Computed values

r2SCAN on r2SCAN+rVV10 geometries predicts that intact adsorbed HfCl4 on hydroxylated monoclinic ZrO₂(1̄11) surface (4.5 bridging OH/nm²) (adsorbate coverage of 0.75 per nm²) (remark: a bond of the surface opens) has a shift of the vacuum level by the adsorbate (relative to the adsorbate-free surface) of 1.13 eV.

r2SCAN on r2SCAN+rVV10 geometries gives reacted O2 (split into O (on N) and O (on Si)) on amorphous Si₃N₄ (NH₂: 4.3 nm⁻², NH: 4.3 nm⁻²) (adsorbate coverage of 0.86 per nm²) (remark: one small patch, and a learned potential made the glass; the surface is metastable, as it has a lower form; other products may be lower) a shift of the vacuum level by the adsorbate (relative to the adsorbate-free surface) of 0.60 eV.

r2SCAN on r2SCAN+rVV10 geometries gives intact adsorbed ZrCl4 on hydroxylated (0001) surface of α-Al₂O₃ with a bridging OH density of 15.3 nm⁻² (adsorbate coverage of 0.73 per nm²) a shift of the vacuum level by the adsorbate (relative to the adsorbate-free surface) of 1.99 eV.

r2SCAN on r2SCAN+rVV10 geometries gives intact adsorbed acetylacetone (enol) on hydroxylated (1̄11) face of monoclinic-phase HfO₂ bearing 2.3 terminal and 2.3 bridging OH groups per square nanometer (adsorbate coverage of 0.76 per nm²) (remark: at best metastable, as a reacted form is lower; a bond of the surface opens) a shift of the vacuum level by the adsorbate (relative to the adsorbate-free surface) of -0.39 eV.

r2SCAN on r2SCAN+rVV10 geometries gives intact adsorbed COS on Si(100)-p(2×2) (clean, buckled dimers) (adsorbate coverage of 0.85 per nm²) (remark: partly dissociated, with a bond stretched by over 18%) a shift of the vacuum level by the adsorbate (relative to the adsorbate-free surface) of 0.48 eV.

r2SCAN on r2SCAN+rVV10 geometries gives intact adsorbed SiH2I2 on bare, unpassivated amorphous InGaZnO₄ (adsorbate coverage of 0.86 per nm²) (remark: one small patch, and a learned potential made the glass; at best metastable, as a reacted form is lower) a shift of the vacuum level by the adsorbate (relative to the adsorbate-free surface) of -0.24 eV.

r2SCAN on r2SCAN+rVV10 geometries gives the adsorbed product of the step O-Hf(C5H5)(NMe2)2* + H2S → O-Hf(C5H5)(NMe2)(SH)* + HNMe2 (earlier: HfCp(NMe2)3 binds at O-H and loses NMe2 as HNMe2) on silanol-terminated SiO₂ (α-cristobalite, (101) face) with 4.9 single ≡Si–OH sites per nm² (adsorbate coverage of 0.61 per nm²) (remark: the product may have lower forms) a shift of the vacuum level by the adsorbate (relative to the adsorbate-free surface) of -0.43 eV.

r2SCAN on r2SCAN+rVV10 geometries gives the adsorbed product of the step SiMe3(NMe2) → SiMe3* + NMe2* on bare (010) face of beta-Ga₂O₃ (adsorbate coverage of 0.73 per nm²) (remark: the surface is metastable, as it has a lower form; the product may have lower forms) a shift of the vacuum level by the adsorbate (relative to the adsorbate-free surface) of -1.08 eV.